Calculated properties

* Ti$_{3}$HfO$_{8}$ (space group P2/c), P2/c order with 50% unlike pairs: DFT-PBEsol energy relative to the C222 order 1.571 meV/atom
* ZrGe3O8 (space group P2/c), P2/c order with 50% unlike pairs: SCAN (remark: doubtful: it includes the strain energy of another functional's geometry) energy relative to the C222 order 4.249 meV/atom
* Ga2AlP3 (space group I-4m2): DFT-PBE energy relative to the C222 order -0.488 meV/atom
* Cd$_{2}$SeTe (space group C222), P-4m2 order: bond-order (force field) energy relative to the C222 order 2.940 meV/atom